First-principles data

DFT (PBEsol) predicts that the (10-10) face of ScHfSi (space group P63/mmc) (film thickness 16.1 Å) has a surface energy of 1.75 J m⁻².

SevenNet-0 (machine-learned potential) gives the (11-20) surface of FePtNi (space group P3m1) (4.0 Å film) a surface energy of 1.87 J m⁻².

SevenNet-l3i5 (machine-learned potential) predicts that the (0001) face of scandium sesquioxide (Sc2O3) (space group R-3c) (film thickness 7.1 Å) has a surface energy of 1.19 J m⁻².

SevenNet-0 (machine-learned potential) gives the (010) face of Ge2N2O (space group Cc) (film thickness 10.8 Å) a surface energy of 1.34 J m⁻².

DFT (PBE) predicts that the (11-20) surface of Ag3Al4 (space group R3m) (5.8 Å film) (remark: doubtful: it includes the strain energy of another functional's geometry) has a surface energy of 0.96 J m⁻².

PBEsol+D3 gives the (110) face of β-gallium mononitride (film thickness 7.9 Å) (remark: doubtful: it includes the strain energy of another functional's geometry) a surface energy of 2.29 J m⁻².

PET-OMAD-S (machine-learned potential) gives the (11-20) surface of AgCu2 (space group P-3m1) (4.0 Å film) a surface energy of 1.54 J m⁻².

PBE+D3 predicts that the (10-10) face of Ga3Al3As2PSb3 (space group P31m) (film thickness 12.5 Å) (remark: doubtful: it includes the strain energy of another functional's geometry) has a surface energy of 0.60 J m⁻².